pristine W(110) compared to a-HfO2 with a surface OH density of 6.7 per nm², initial uptake of tetrakis(dimethylamido)hafnium after the inhibitor hexamethyldisilazane (100 Pa; a layer with a one-molecule gap in each cell wherever it stays), precursor gas at 10 Pa by transition-state theory on rev-vdW-DF2//r2SCAN+rVV10 (no better than guessing on published processes) (remark: this method missed its lab check on sticking probabilities; first steps on ideal surfaces, not a film's selectivity; one patch of a glass that a learned potential made; this approach missed its lab check on selectivity) → log10 of the relative uptake rate on W(110) versus HfO2 at 150 °C -0.4, log10 of the relative uptake rate on W(110) versus HfO2 at 250 °C -2.2, log10 of the relative uptake rate on W(110) versus HfO2 at 350 °C -3.4